Crystal, Symmetry, Case, Functional, Remark, Result
4H-silicon carbide, -, "defect pair of substitutional Ti on the Si site and substitutional N on the C site, most favourable atomic arrangement for each defect charge", DD-r²SCAN, not checked against measurements, "Ω_rel at q = 0 4.1 Å3; biaxial strain coefficient of the formation energy, (001) plane, tensile strain positive, charge state q = 0 -182 meV/%; dE_f/dε for uniaxial stress ∥ [100] (ε > 0 in tension, q = 0, min. over orientations) -80 meV/%; strain derivative of the defect formation energy for uniaxial stress along [100] (tensile strain positive), charge state 0, maximum over defect orientations -57 meV/%"
wurtzite gallium nitride, -, "defect pair of substitutional Fe on the Ga site and substitutional B on the Ga site, most favourable atomic arrangement for each defect charge", DD-r²SCAN, not checked against measurements, "ΔV_rel (q = -1, E_F = E_V) -10.0 Å3; V_rel (q = -1, E_F = CBM) -16.0 Å3; sensitivity of the defect formation energy to biaxial tensile strain in the (001) plane, charge state -1, electron chemical potential at the VBM 215 meV/%; strain derivative of the defect formation energy for uniaxial stress along [100] (tensile strain positive), charge state -1, E_F at the VBM, minimum over defect orientations 45 meV/%; strain coefficient of the formation energy (tension positive) for uniaxial loading along [100] with free lateral relaxation, most positive over orientations, charge -1, Fermi level at E_V 91 meV/%"
monoclinic hafnium oxide, -, "substitutional Nb on the Hf site, most favourable atomic arrangement for each defect charge", DD-r²SCAN, not checked against measurements, Ω_rel at q = 0 -1.0 Å3
alpha-quartz germanium dioxide, #152, "defect pair of a H interstitial and substitutional Y on the Ge site, most favourable atomic arrangement for each defect charge", r2SCAN meta-GGA, not checked against measurements, "Ω_rel at q = 0 19.3 Å3; biaxial strain coefficient of the formation energy, (001) plane, tensile strain positive, charge state q = 0 -73 meV/%; dE_f/dε for uniaxial stress ∥ [100] (ε > 0 in tension, q = 0, min. over orientations) -62 meV/%; strain derivative of the defect formation energy for uniaxial stress along [100] (tensile strain positive), charge state 0, maximum over defect orientations 31 meV/%"